| compound | case | functional | remark | result |
|---|---|---|---|---|
| clean Si(100)-p(2×2) with buckled dimers | C atom (in C4H10N; bonded to 3 H and C; one of 2 alike) of reacted SiH2(NEt2)2 (split into C4H12NSi (on Si) and C4H10N (on Si)), at a coverage of 0.42/nm² | r2SCAN+rVV10 | other products may be lower | bond length C-H 1.09 Å; bond length C-C 1.52 Å; height above the adsorbate-free surface's top heavy atom 2.8 Å |
| amorphous 2:1:1 indium-gallium-zinc oxide | O atom (bonded to 1 In and 2 Ga; 3.99 Å from the defect) at an O vacancy (charge +2; the missing O was bonded to 1 In, 2 Ga and 1 Zn; nearest metals In at 1.9 Å, Ga at 2.2 Å, Zn at 2.2 Å, Ga at 2.3 Å and Zn at 2.9 Å) | HSE06 on r2SCAN geometries | such values missed their lab check; a learned potential made the glass | quadrupole coupling C_Q of ¹⁷O 7.10 MHz |